Computed values

Formula & Symmetry & Theory & Mean interband ε″ (800–2500 nm) \\
\hline
LaAg$_3$Sn$_2$ & C2/m & r2SCAN & 28 \\
Cu$_3$Ag & P2$_1$/m & r2SCAN & 2.9 \\
EuRuGa & P4/nmm & r2SCAN & 19 \\
La$_6$Zn$_5$Al & Cmmm & r2SCAN & 31 \\
Ta$_5$Ir$_4$Au & P4/mmm & r2SCAN & 27 \\
Sc$_3$Pd$_{12}$Al & P4/mmm & r2SCAN & 21 \\
Rh6Zn5As & Immm & r2SCAN & 20 \\
Ba3Ga5 & P63/mmc & r2SCAN & 25 \\
YMgAu2 & P4/mmm & r2SCAN & 32 \\
TaPt$_9$Sn$_2$ & P4/mmm & r2SCAN & 27 \\
Y2CoRuSi2 & P-4m2 & r2SCAN & 31 \\
Ca$_3$Rh$_9$Sn$_3$Si$_2$ & P-62m & r2SCAN & 32 \\
ω-RhCu$_2$Al$_7$ & - & r2SCAN & 46 \\
Ti$_2$CrIr$_2$PdAl$_2$ & P-4m2 & r2SCAN & 27 \\
FePt$_2$ & P-62m & r2SCAN & 36 \\
Cr$_2$AlB$_2$ & P4/mbm & r2SCAN & 16 \\